A surface O atom (bonded to 2 Al, and to C of the adsorbate; 1.3 Å below the adsorbate-free surface's top heavy atom) beside intact adsorbed acetic acid on hydroxylated α-Al2O3(1-102), with 4.1 terminal OH and 4.1 bridging OH per nm² (coverage 0.82 per nm²) was studied in r2SCAN+rVV10 (remark: a bond of the surface opens), where its shortest bond length O-Al equals 1.83 Å, its longest bond length O-Al equals 2.01 Å and its bond length O-C (to the adsorbate) equals 1.42 Å.